DFT results

| Crystal | Space group | Case | Functional | Remark | Result |
|---|---|---|---|---|---|
| Si-O bond-breaking step in wet etching of low-k SiCOH (modeled by the Si(CH<sub>3</sub>)<sub>2</sub>(OH)-OSi(OH)<sub>3</sub> cluster) by aqueous H<sub>2</sub>F<sub>3</sub>⁻ | - | associative pathway, 3 additional explicit waters, etchant concentration 1 mol/L | ωB97M-V/C-PCM//B3LYP-D4 | this method missed its lab check | Gibbs free energy of association of the separated reactants into the reactant complex at 25 °C 1.0 kJ/mol; ΔG‡(TS1) vs. separated reactants (Si–F formation + H transfer, 25 °C) 68.4 kJ/mol; ΔG(separated reactants → intermediate adduct) at 25 °C 62.4 kJ/mol; Gibbs free energy of TS2 (Si–O bond cleavage) relative to the separated reactants at 25 °C 65.8 kJ/mol; ΔG of the product complex vs. separated reactants (25 °C) 2.1 kJ/mol |
| PtSSe/HfS<sub>2</sub> van der Waals bilayer in AbC AbC stacking, upper PtSSe layer with S facing HfS<sub>2</sub>, Se facing vacuum and Pt in between | - | stacking notation starts at the bottom, capitals mark anions, common in-plane lattice imposed on the layers | rev-vdW-DF2 | not checked against measurements | electrostatic potential difference (vacuum above minus vacuum below) 550.3 mV; interlayer shear mode frequency in the rigid-layer approximation 19.9 cm⁻¹; rigid-layer LBM frequency 30.4 cm⁻¹ |
| clean Mo(110) surface | - | band of the C-H stretch of CH bonded to two C and Mo (2 modes per cell) at the reacting site after the step C5H5* → C5H4* + H* (earlier: Cp is adsorbed alone), A<sub>cell</sub> = 1.1 nm² | r2SCAN+rVV10 | the product may have lower forms | bond length averaged over the stretching bonds 1.083 Å; interatomic force constant along the bond axis, from the Cartesian Hessian 33.4 eV/Å² |
| [Cr(CH<sub>3</sub>N<sub>5</sub>)<sub>2</sub>(OH)<sub>2</sub>(H<sub>2</sub>O)<sub>2</sub>]⁺ cation in water | - | octahedral, quartet, ligand bound by 2 ring N, protonated at ring N ×2; ligand, in any protonation state: 5-aminotetrazolate | ωB97M-V/SMD//B3LYP-D4 with no outer waters | - | highest occupied molecular orbital (HOMO) energy -9.495 eV; LUMO level (possibly a diffuse orbital) 0.611 eV; continuum-model energy of solvation -324.1 kJ/mol; μ (center-of-mass origin) 14.62 D |
| In-Ga-Zn oxide (amorphous, 2:1:3 metal atomic ratio) | - | O atom (bonded to 3 In and 1 Zn; to 3 In without the defect; 3.67 Å from the defect) at interstitial H (charge +1; as a hydroxyl; nearest metals Zn at 2.5 Å, Zn at 2.5 Å, Zn at 2.6 Å, In at 2.7 Å and In at 3.2 Å) | DFT-r2SCAN | such values missed their lab check; a learned potential made the glass; includes a lasting rearrangement of the glass | ¹⁷O quadrupole coupling constant (C_Q) 1.17 MHz; η<sub>Q</sub> 0.56 |
| cubic yttrium(III) oxide | Ia-3 | point defect Ca<sub>Y</sub>, charge 0, spin 1/2, on the Y site with 6 O at a mean 2.28 Å, about C1 symmetry, nucleus: Y with 6 O at 2.17 to 2.53 Å, 2.53 Å from the atom with the most spin | PBEsol on HSE06 geometries | a lower, rearranged state exists | Voronoi spin population of the atom -0.003 electrons |
| amorphous Ga-Zn-O with Ga:Zn = 1:5 | - | O atom (bonded to 4 Zn; 2.66 Å from the defect) at an O vacancy with one H 2.1 Å away (charge -1; as H on metal; the missing O was bonded to 1 Ga and 2 Zn; the metals nearest to the vacant site are Ga at 1.4 Å, Zn at 1.7 Å, Zn at 1.7 Å, Zn at 2.9 Å and Ga at 3.2 Å) | LAK on r2SCAN geometries | such values missed their lab check; a learned potential made the glass; metals trap two of the electrons, and in HSE06 such forms are almost never as stable as charge +1 | ¹⁷O quadrupole coupling constant (C_Q) -1.87 MHz |
| cubic diamond (carbon) | - | C<sub>i</sub>–As<sub>C</sub> complex, charge +2, spin 1/2, about Cs symmetry, nucleus: C with 3 C at 1.31 to 1.40 Å, part of the defect, 1.31 Å from the atom with the most spin | DFT-HSE06 | - | smallest-magnitude principal value of the ¹³C hyperfine tensor -20.5 MHz; intermediate-magnitude principal value of the ¹³C hyperfine tensor -23.4 MHz; largest-magnitude principal value of the ¹³C hyperfine tensor -29.2 MHz; core spin-polarisation contribution to the ¹³C Fermi contact term 1.61 MHz |